Computed values

r²SCAN gives HfTe (I41md) (+6.75% shear strain between [110] and [001]) a calculated band gap of 0.00 eV. GGA-PBEsol predicts that Cs2ScInI4Br2 (P-1) (remark: without LO-TO splitting) has a maximum zone-center phonon frequency (no LO-TO splitting) of 234 cm^-1. SOGGA11 predicts that Sn3PbSe2S2 (Cmmm) has a Debye temperature (elastic) of 246.4 K. PET-OMat-S (machine-learned potential) predicts that TiNbSi (Fmmm) (remark: without LO-TO splitting) has a maximum zone-center phonon frequency (no LO-TO splitting) of 415 cm^-1. LDA gives InCu2Au (P4/mmm) a lowest optical phonon frequency at Γ (imaginary shown as negative) of 80.04 cm^-1. LDA gives In5AuSc (P4/mmm) a DOS within ~0.2 eV of EF of 0.460 states/eV per atom. HSE gives HP-clinoenstatite magnesium metasilicate (-1.5% biaxial strain in the (001) plane) a calculated band gap of 6.70 eV. In the lab, unstrained MgSiO3 (enstatite, Pbca) shows a band gap of 8.8 eV (300 K, normal-incidence specular reflectance). r2SCAN+D3(BJ)-ATM predicts that calcium metaniobate (C2/m) (+1% biaxial strain in the (001) plane, other dimensions held) has a calculated Eg^dir of 4.155 eV.